First-principles data

Calculations on amorphous 75HfO2·20.6La2O3·4.4Sc2O3 with r²SCAN+rVV10 (remark: a learned potential made the glass) yield a mass density of 7.844 g cm⁻³, an E of 117.264 GPa, an average coordination number of the cations of 6.384, a bond length (mean) of 2.240 Å and a formation energy per atom (E_form) of -3.752 eV per atom.
Calculations on a-Si0.63Ba0.37O0.636N0.662 with r²SCAN+rVV10 (remark: a learned potential made the glass) yield a mass density of 4.086 g cm⁻³, an E of 77.668 GPa, an average coordination number of the cations of 5.185, a bond length (mean) of 2.297 Å and a formation energy per atom (E_form) of -2.132 eV per atom.
With a learned potential, we obtain for a-Si0.5Mg0.28Sc0.22O1.232N0.252 a mass density of 2.909 g cm⁻³, an atomic number density of 80.630 atoms/nm³ and an average coordination number of the cations of 4.611.
With r²SCAN+rVV10, we obtain for amorphous 68.5ZnO·8.7In2O3·12SiO2·10.9SnO2 (remark: a learned potential made the glass) a mass density of 5.628 g cm⁻³, an E of 104.509 GPa, an average coordination number of the cations of 4.624, a bond length (mean) of 1.999 Å and a formation energy per atom (E_form) of -1.832 eV per atom.